DFT results

1. AuRbS$_2$Zn (space group Cmme): r2SCAN+SOC electron effective mass m* 0.43 mₑ
2. Na2YSbS4 (space group P2/m): r2SCAN (remark: doubtful) electron effective mass m* 0.40 mₑ
3. At$_4$Ba$_4$Cl$_3$F (space group I$\bar{4}$2m): rVV10 electron effective mass m* 0.44 mₑ
4. CdF$_6$RbY (space group P312): r2SCAN electron effective mass m* 0.65 mₑ
5. ordered PbS$_{0.5}$Se$_{0.25}$Te$_{0.25}$ (space group R3m): LDA (remark: doubtful: the gap is so narrow that the bands may be inverted) electron effective mass m* 0.11 mₑ
6. triclinic Zn₂PbSiSbP₃ (space group P1): TASK (remark: doubtful: the gap is so narrow that the bands may be inverted) electron effective mass m* 0.28 mₑ
7. Ag$_2$SrTe$_2$ (space group I4/mmm): r2SCAN electron effective mass m* 0.24 mₑ
8. KLiMgS$_2$ (space group I$\bar{4}$m2): PBEsol electron effective mass m* 0.29 mₑ
9. Cs2HgGeCl6 (space group Fm-3m): WC electron effective mass m* 0.24 mₑ
10. HfLi$_3$NaS$_4$ (space group P$\bar{4}$3m): r2SCAN electron effective mass m* 1.07 mₑ
11. ordered Ba$_{0.4}$Sr$_{0.4}$Ca$_{0.2}$O (space group Cm): r2SCAN (remark: doubtful) electron effective mass m* 0.55 mₑ
12. C$_2$N$_2$SnTe$_2$ (space group P$\bar{1}$): MGGAC electron effective mass m* 1.05 mₑ
13. ordered In$_{0.5}$AlGa$_{0.5}$O$_3$ (space group Cm): PBEsol electron effective mass m* 0.29 mₑ
14. CdO$_3$Sr$_2$ (space group I4/mmm): PBEsol electron effective mass m* 0.31 mₑ
15. F$_3$NO$_4$Sn$_3$ (space group R3): r2SCAN+rVV10 electron effective mass m* 1.95 mₑ
16. CaMgGe (space group F-43m): TPSS electron effective mass m* 0.31 mₑ
17. ordered AlAs$_{0.8}$Sb$_{0.2}$ (space group I$\bar{4}$m2): optB88-vdW (remark: doubtful) electron effective mass m* 0.36 mₑ
18. Ba$_6$O$_3$Se$_5$Zr (space group Fmm2): r2SCAN electron effective mass m* 0.50 mₑ
19. Ga$_2$InS$_2$Se (space group Cm): r2SCAN+D3(BJ) electron effective mass m* 0.30 mₑ
20. AgLaMo$_2$O$_8$ (space group I$\bar{4}$): r2SCAN electron effective mass m* 1.60 mₑ
21. CdPb$_2$S$_3$ (space group Immm): r2SCAN (remark: doubtful) electron effective mass m* 0.26 mₑ
22. Br$_3$ClCsMgRb (space group Imm2): PBEsol electron effective mass m* 0.36 mₑ
23. AlCd$_3$O$_6$Sc (space group R3m): GAM electron effective mass m* 0.30 mₑ
24. GaHPRb (space group P6$_3$mc): PBEsol electron effective mass m* 0.14 mₑ